Simulation summary

Crystal	Space group	System	Theory	Volume [Å³/atom]
ordered W0.75Mo0.25SSe	#156	ε_biax = -2% in the (0001) plane	GFN1-xTB (tight binding)	17